Calculated properties

Crystal & Case & Theory & Remark & Fluorine partial atomic charge (IAO scheme, ground state) [e] \\
\hline
layer of (100)-oriented o-Hf₀.₅Zr₀.₅O₂ with an amorphous SiO₂ underlayer & added F atom (bonded to 1 Zr at 2.15 Å and 1 Hf at 2.16 Å with an angle of 108°; 0.8 Å into the orthorhombic Hf0.5Zr0.5O2 from the interface) at an O vacancy with added 2 F (charge 0; 0.7 Å into the orthorhombic Hf0.5Zr0.5O2 from the interface) in a stack & HSE06 & one small model of the interface; the alloy is an ordered stand-in & -0.50 \\